{"compound": "4H-SiC", "space_group": "P63mc", "system": "Mg on Si's site next to Sc on Si's site, 4H polytype, charge 0, spin 3/2, on the hexagonal site of Si and the quasi-cubic site of Si, about Cs symmetry, nucleus: Si with 4 C at 1.82 to 1.89 Å, 1.82 Å from the atom with the most spin, mean of 2 alike", "method": "HSE06 hybrid DFT", "remark": "the ground state is unsure; the isotropic part lacks core polarization", "smallest-magnitude principal value of the ²⁹Si hyperfine tensor [MHz]": 9.42, "²⁹Si principal hyperfine coupling constant (intermediate in magnitude) [MHz]": 9.74, "²⁹Si principal hyperfine coupling constant of largest magnitude [MHz]": 10.2}